Within r²SCAN, cubic boron arsenide in No. 216 (in tension along [111], other stresses relaxed) is found to have a distance between the B-As neighbours that the load stretches most (at 0% tensile strain) of 2.072 Å, a distance between the B-As neighbours that the load stretches most (at 1% tensile strain) of 2.089 Å, a distance between the B-As neighbours that the load stretches most (at 2.5% tensile strain) of 2.114 Å, a distance between the B-As neighbours that the load stretches most (at 5% tensile strain) of 2.161 Å, a distance between the B-As neighbours that the load stretches most (at 7.5% tensile strain) of 2.214 Å and a distance between the B-As neighbours that the load stretches most (at 10% tensile strain) of 2.274 Å.